First-principles data

## Co₂Ni₂GeSi (space group P4mm)
r²SCAN results
remark: doubtful: the result may have an error that comes from the set-up or the analysis
lowest optical phonon at the zone centre (negative if imaginary): -362.6 cm⁻¹

## SrRuNi (space group Imma)
r²SCAN results
volume: 18 Å³ per atom

## PtCoO2 (space group R-3m)
v2-sregTM results
remark: doubtful: the average over energy may be far from the value at the Fermi level itself, and can even change the other way
density of states within about 0.2 eV of the Fermi level: 0.133 states/eV per atom

## rutile HfO₂, biaxially strained by +2% in the (001) plane
GGA-PBEsol results
calculated band gap: 3.8 eV
observed: HfO2 (phase not stated): band gap = 5.6 eV (approximate, gate dielectric)

## HgO (space group R3m)
GGA-PBEsol results
lowest optical phonon at the zone centre (negative if imaginary): 23.07 cm⁻¹

## Ca₃MoO₆ (space group R3)
GGA-PBEsol results
calculated band gap: 2.8 eV

## TaNbNi (space group Fmmm)
SevenNet-l3i5 (machine-learned potential) results
bulk modulus: 210 GPa

## TaW2 (space group Cmcm)
HSE results
calculated band gap: 0.0 eV

## SnGeSi₄ (space group P3m1)
GFN1-xTB (tight binding) results
remark: without LO-TO splitting
highest zone-center phonon frequency: 474 cm⁻¹

## SrCd₃O₄ (space group Pm-3m)
HSE results
volume: 14 Å³ per atom

## VRuRhPt (space group Pmmm)
GGA-PBEsol results
lowest optical phonon at the zone centre (negative if imaginary): 52.52 cm⁻¹
electron-phonon coupling constant λ: 0.300
electrons' mean free path at 300 K: 9.731 nm

## MgZnTh₂N₄ (space group Pmm2)
MACE-MPA-0 (machine-learned potential) results
formation energy: -1.1 eV per atom